| formula | space group | theory | remark | formation energy [eV per atom] |
|---|---|---|---|---|
| LuO2 | C2/m | MS2 | doubtful: it includes the strain energy of another functional's geometry | -3.1 |
| InAl4N4Sb | R3m | PBEsol | - | -0.8 |